Calculated properties

Within DFT-r2SCAN, SrTa2Nb2O6 in P4/mmm, No. 123 is found to have a D_calc of 8.68 g/cm3, an energy above the convex hull of competing phases of 37 meV per atom, a crystal binding energy relative to isolated atoms of 6.99 eV/atom and a N(EF) of 0.17 per eV per atom.
Within DFT-PBE, TiMn2Ge2 in I4/mmm, No. 139 is found to have a D_calc of 6.74 g/cm3, an energy above the convex hull of competing phases of 184 meV per atom, a crystal binding energy relative to isolated atoms of 4.29 eV/atom and a N(EF) of 0.55 per eV per atom.
Within r²SCAN+U, CoMn2ReO6 in P-1, No. 2 is found to have a D_calc of 6.45 g/cm3 and an energy above the convex hull of competing phases of 43 meV per atom.
Within DFT-r2SCAN, ordered NaPtSn0.5Si0.5 in P21, No. 4 is found to have a D_calc of 7.07 g/cm3, a crystal binding energy relative to isolated atoms of 4.04 eV/atom and a N(EF) of 0.32 per eV per atom.
Na2LiYF6 in P21/c, No. 14 was studied in DFT-r2SCAN, where its D_calc equals 3.33 g/cm3 and its crystal binding energy relative to isolated atoms equals 4.86 eV/atom.
CsSmO2 in P63/mmc was studied in DFT-PBE, where its D_calc equals 6.57 g/cm3 and its energy above the convex hull of competing phases equals -30 meV per atom.
ordered Ba0.5Sr0.5HfN2 in P4mm, No. 99 was studied in r²SCAN+rVV10, where its D_calc equals 7.73 g/cm3, its energy above the convex hull of competing phases equals 14 meV per atom and its crystal binding energy relative to isolated atoms equals 6.24 eV/atom.
Within DFT-r2SCAN, Mn2Ga in P4/nmm, No. 129 is found to have a D_calc of 6.47 g/cm3, a crystal binding energy relative to isolated atoms of 3.20 eV/atom and a N(EF) of 0.38 per eV per atom.